Computed values

- orthorhombic Ba1 Br1 O2 Sb1 (space group Cmcm): r²SCAN+rVV10 net spin moment 0.00 Bohr magnetons per atom
- β-Be3N2: rev-vdW-DF2 net spin moment 0.00 Bohr magnetons per atom